Simulation summary

| Formula | Space group | System | Method | Remark | Result |
|---|---|---|---|---|---|
| NbV3O8 | C222 | - | SevenNet-l3i5 (machine-learned potential) | - | highest Gamma-point phonon wavenumber of the calculated cell 727.5 cm^-1 |
| Sb2AsS2 | C2/m | neutral antimony vacancy (VSb) (5-fold site), 30-atom cell, from the pure elements | MACE-MPA-0 (machine-learned potential) | doubtful: it includes the strain energy of another functional's geometry | formation enthalpy 0.59 eV |